We ran HSE06-D3(BJ)//r2SCAN+rVV10 on the reaction Zn(hfac)* + Hhfac(g) → Zn(hfac)2* + H* (on O) at a top Zn atom (originally bonded to 3 O) on bare wurtzite ZnO(10-10) (1.34 nm² cell) (remark: not checked against measurements; a state may be metastable; crowded by its periodic images) and found that its reaction energy of the ligand's uptake is -1.66 eV.
When the reaction HfCl2* + F* + SiCl4(g) → HfCl3* + SiFCl3(g) at a top Hf atom (originally bonded to already come out onto the surface, 6.3 Å from its site, and has 6 F) on fluorinated m-HfO2(-111) with 18.3 F/nm² (1.31 nm² supercell with the surface rebuilt) is calculated with HSE06-D3(BJ)//r2SCAN+rVV10 (remark: not checked against measurements; the surface has many rebuilt forms, and lower ones may exist; the surface is metastable, as it has a lower form), the reaction energy of the ligand's uptake is -0.29 eV.
We ran ωB97M-V//r2SCAN+rVV10 on the reaction Hf* + THF(g) → Hf(THF)* at a top Hf atom (originally bonded to 4 O and 3 Cl) on chlorinated m-HfO2(-111), Cl areal density 9.2 × 10¹⁴ cm⁻² (1.31 nm² supercell) (remark: not checked against measurements; includes the strain of a crowded layer; may include a rearrangement of the surface) and found that its reaction energy of the ligand's uptake is -1.36 eV.
We ran HSE06-D3(BJ)//r2SCAN+rVV10 on the reaction Al* + NMe3(g) → Al(NMe3)* at the added Al atom (originally bonded to 5 F) on α-AlF3(01-12) with one added AlF3 unit (1.92 nm² cell) (remark: not checked against measurements; a state may be metastable) and found that its reaction energy of the ligand's uptake is -1.21 eV.
We ran rev-vdW-DF2//r2SCAN+rVV10 on the reaction HfI* + F* + SiI4(g) → HfI2* + SiFI3(g) at a top Hf atom (originally bonded to 6 F) on amorphous HfF4 (1.39 nm² supercell) (remark: not checked against measurements; one site of one small amorphous model) and found that its reaction energy of the ligand's uptake is -0.01 eV.
We ran HSE06-D3(BJ)//r2SCAN+rVV10 on the reaction Al* + F* + Hacnac(g) → Al(acnac)* + HF(g) (acnac = 4-iminopent-2-en-2-olate) at a top Al atom (originally bonded to 3 O and 3 F) on fluorinated alpha-Al2O3(0001), 15.3 F/nm² (1.37 nm² supercell) (remark: not checked against measurements) and found that its reaction energy of the ligand's uptake is 1.49 eV.
We ran ωB97M-V//r2SCAN+rVV10 on the reaction Zr(hfac)2* + F* + Hhfac(g) → Zr(hfac)3* + HF(g) at the added Zr atom (originally bonded to 6 F) on β-ZrF4(100) plus one ZrF4 formula unit (1.54 nm² supercell) (remark: not checked against measurements; crowded by its periodic images) and found that its reaction energy of the ligand's uptake is -0.32 eV.
When the reaction Ga* + F* + Sn(acac)2(g) → Ga(acac)* + SnF(acac)(g) at a top Ga atom (originally bonded to 5 F) on amorphous GaF3 (1.39 nm² cell) is calculated with ωB97M-V//r2SCAN+rVV10 (remark: not checked against measurements; one site of one small amorphous model), the reaction energy of the ligand's uptake is -1.19 eV.
When the reaction Co(NH3)* + NH3(g) → Co(NH3)2* at a top Co atom (originally bonded to 5 Cl) on CoCl2 (10-14) surface (1.49 nm² supercell) is calculated with rev-vdW-DF2//r2SCAN+rVV10 (remark: not checked against measurements), the reaction energy of the ligand's uptake is -0.74 eV.
When the reaction ZrCl2* + F* + SiCl4(g) → ZrCl3* + SiFCl3(g) at a top Zr atom (originally bonded to 6 F) on amorphous ZrF4 (1.39 nm² supercell) is calculated with RPBE//r2SCAN+rVV10 (remark: not checked against measurements; a state may be metastable; one site of one small amorphous model), the reaction energy of the ligand's uptake is 0.69 eV.
We ran rev-vdW-DF2//r2SCAN+rVV10 on the reaction Y(acac)* + F* + Hacac(g) → Y(acac)2* + HF(g) at a top Y atom (originally bonded to 8 F) on YF3 (010) surface (1.66 nm² supercell) (remark: not checked against measurements; a state may be metastable) and found that its reaction energy of the ligand's uptake is 0.19 eV.
When the reaction Ni(SCH3)* + Cl* + CH3SH(g) → Ni(SCH3)2* + HCl(g) at a top Ni atom (originally bonded to 5 Cl) on NiCl2 (10-14) surface (1.44 nm² supercell) is calculated with r2SCAN+rVV10 (remark: not checked against measurements), the reaction energy of the ligand's uptake is 0.12 eV.